Computed values

| compound | space group | system | theory | remark | result |
|---|---|---|---|---|---|
| diamond cubic silicon | Fd-3m, no. 227 | nearest-neighbor Sb_Si–N_i pair, charge +1, Cs symmetry, local vibrational mode: the 2nd highest of 2 | RPBE at r2SCAN's lattice | - | vibrational wavenumber in the harmonic approximation using a cell with 64 sites and a single k point 760 1/cm |
| α-quartz silica | - | point defect B_i, charge -1, C1 symmetry, local vibrational mode: the 2nd highest of 2, an asymmetric Si-B-Si stretch, in a phonon gap | RPBE at r2SCAN's lattice | its lab check passed, but had no case like this | harmonic vibrational wavenumber 925 1/cm |
| IGZO | P2/m, no. 10 | nearest-neighbor Vac_In–H_i pair, Ga and Zn ordered in rows, charge -2, Cs symmetry, local vibrational mode: the 3rd highest of 3, a bend or wag of H across its bond to O | HSE06 at r2SCAN's lattice | - | harmonic vibrational wavenumber 843 1/cm |
| wurtzite gallium nitride | - | nearest-neighbor H_i–N_i pair, charge 0, C1 symmetry, local vibrational mode: the 2nd highest of 8, a bend or wag of H across its bond to N | PBEsol at r2SCAN's lattice | - | harmonic vibrational wavenumber 1404 1/cm |
| monoclinic hafnium oxide | P21/c, no. 14 | nearest-neighbor N_O–Y_Hf pair, charge +4, at a 3-fold site of O, C1 symmetry, local vibrational mode: the highest of 3, mainly a stretch of O-N | PBEsol at r2SCAN's lattice | its lab check passed, but had no case like this | harmonic vibrational wavenumber 1323 1/cm |
| (OH + H)/Ge(100)-(2×1) with one pair on every dimer and all pairs oriented alike along the row | - | band of the torsion of CH3 bonded to C (mixed with the skeletal bend at N bonded to two C and Hf; 2 modes per cell) at the reacting site after the step O-H* + Hf(NEtMe)4 → O-Hf(NEtMe)3* + HNEtMe, 1.3 nm² surface cell | rev-vdW-DF2 | the product may have lower forms | intensity-weighted band centre (harmonic) 307 1/cm |
| 4H-SiC(0001) with each surface Si atom singly terminated by hydrogen | - | band of the skeletal bend at Mo bonded to Cl, two O and Si (mixed with the Mo-Cl stretch of Cl bonded to Mo; one mode per cell) at the reacting site after the step Si-H* + MoO2Cl2 → Si-MoO2Cl* + HCl, 1.0 nm² surface cell | rev-vdW-DF2 | the product may have lower forms | ω_harm 333 1/cm |
| monoclinic gallium oxide | - | nearest-neighbor C_O–Mg_Ga pair, charge +2, at a 6-fold site of Ga and a 3-fold site of O, C1 symmetry, local vibrational mode: the highest of 2, mainly a stretch of O-C | PBEsol at r2SCAN's lattice | its lab check passed, but had no case like this | harmonic vibrational wavenumber 1094 1/cm |
| bare (0001) surface of α-Al2O3 | - | band of the rock of CH3 bonded to N (mixed with the antisymmetric deformation of CH3 bonded to N; the highest in wavenumber of 3 such; one mode per cell) at the reacting site after the step SiMe3(NMe2) → SiMe3* + NMe2*, 1.4 nm² surface cell | r2SCAN+rVV10 | such values missed their lab check in r2SCAN+rVV10; the product may have lower forms | ω_harm 1278 1/cm |
| AlN(0001) with H2O on one quarter of the topmost Al atoms and OH on all the others | - | band of the O-H stretch of weakly hydrogen-bonded OH bonded to Al (the higher in wavenumber of 2 such; one mode per cell), 1.0 nm² surface cell | rev-vdW-DF2 | the slab has an unscreened polarization field | ω_harm 3682 1/cm |
| zinc-blende SiGe | F-43m | interstitial C, an ordered alloy, charge +1, C2v symmetry, local vibrational mode: the 3rd highest of 4, mostly of atoms other than the defect's C | RPBE at r2SCAN's lattice | - | vibrational wavenumber in the harmonic approximation using a cell with 64 sites and a single k point 433 1/cm |
| (0001) surface of β-Si3N4 bearing 6.0 NH2 and 6.0 NH per square nanometer | - | band of the skeletal bend at C bonded to three C and Hf (mixed with the C-C stretch of CH3 bonded to C; skeletal bend at CH bonded to two C and Hf; the higher in wavenumber of 2 such; 4 modes per cell) at the reacting site after the step N-H* + Hf(MeCp)2Me(OMe) → N-Hf(MeCp)2(OMe)* + CH4, 1.5 nm² surface cell | DFT (PBEsol) | such values missed their lab check in r2SCAN+rVV10; the product may have lower forms; less sure, as it couples to atoms that were held | intensity-weighted band centre (harmonic) 618 1/cm |
| gaseous CoH2⁺ | - | triplet, rearranged, cation of: cobalt dihydride | ωB97X-D3(BJ) | - | harmonic frequency ω_1 (of 3 modes, lowest first) 1204 1/cm; harmonic frequency ω_2 (of 3 modes, lowest first) 1337 1/cm; harmonic frequency ω_3 (of 3 modes, lowest first) 3806 1/cm |
| hydroxylated (-111) face of monoclinic-phase ZrO2 with bridge-bonded OH at an areal density of 4.5 nm⁻² | - | band of the antisymmetric Si-C stretch of CH3 bonded to Si (mixed with the rock of CH3 bonded to Si; one mode per cell) at the reacting site after the step O-H* + SiMe3(NMe2) → O-SiMe3* + HNMe2, 1.3 nm² surface cell | rev-vdW-DF2 | such values missed their lab check in r2SCAN+rVV10; the product may have lower forms | ω_harm 664 1/cm |
| zinc-blende gallium arsenide | - | nearest-neighbor N_As–H_i pair, charge +1, C3v symmetry, local vibrational mode: the 2nd highest of 4, a bend or wag of H across its bond to N, 2-fold degenerate | HSE06 at r2SCAN's lattice | - | vibrational wavenumber in the harmonic approximation using a cell with 64 sites and a single k point 899 1/cm |
| hydroxylated WZ ZnO(10-10) (per nm²: 3.0 terminal OH, 3.0 μ-OH, 3.0 H2O) | - | band of the scissor of OH2 bonded to Zn (4 modes per cell), 1.3 nm² surface cell | DFT (PBEsol) | such values missed their lab check in r2SCAN+rVV10 | intensity-weighted band centre (harmonic) 1630 1/cm |
| gaseous CuCl(OH)⁻ | - | singlet, anion of: chloro(hydroxo)copper | ωB97X-D3(BJ) | - | harmonic frequency ω_1 (of 6 modes, lowest first) 138 1/cm; harmonic frequency ω_2 (of 6 modes, lowest first) 142 1/cm; harmonic frequency ω_3 (of 6 modes, lowest first) 322 1/cm; harmonic frequency ω_4 (of 6 modes, lowest first) 554 1/cm; harmonic frequency ω_5 (of 6 modes, lowest first) 680 1/cm; harmonic frequency ω_6 (of 6 modes, lowest first) 3878 1/cm |
| 2H-tungsten diselenide | - | nearest-neighbor N_Se–H_i pair, 2H polytype, at the measured lattice, charge 0, C3v symmetry, local vibrational mode: the 2nd highest of 5, a bend or wag of H across its bond to N, 2-fold degenerate | HSE06 hybrid DFT | - | harmonic vibrational wavenumber 927 1/cm |
| gaseous HfCl2 | - | name: hafnium dichloride | ωB97X-D3(BJ) | - | harmonic frequency ω_1 (of 3 modes, lowest first) 24 1/cm; harmonic frequency ω_2 (of 3 modes, lowest first) 369 1/cm; harmonic frequency ω_3 (of 3 modes, lowest first) 389 1/cm |
| anatase titanium dioxide | - | nearest-neighbor H_i–H_i pair, charge +2, C2h symmetry, local vibrational mode: the 3rd highest of 4, shared by the defect's H and H | PBEsol at r2SCAN's lattice | - | harmonic vibrational wavenumber 891 1/cm |
| gaseous BiBr3⁻ | - | doublet, anion of: bismuth tribromide | ωB97X-D3(BJ) | - | harmonic frequency ω_1 (of 6 modes, lowest first) 5 1/cm; harmonic frequency ω_2 (of 6 modes, lowest first) 27 1/cm; harmonic frequency ω_3 (of 6 modes, lowest first) 47 1/cm; harmonic frequency ω_4 (of 6 modes, lowest first) 156 1/cm; harmonic frequency ω_5 (of 6 modes, lowest first) 159 1/cm; harmonic frequency ω_6 (of 6 modes, lowest first) 210 1/cm |
| c-indium oxide | - | nearest-neighbor Al_In–C_O pair, charge +2, C1 symmetry, local vibrational mode: the 2nd highest of 7, an asymmetric O-C-O stretch | PBEsol at r2SCAN's lattice | its lab check passed, but had no case like this; the structure may be metastable in r2SCAN | harmonic vibrational wavenumber 1385 1/cm |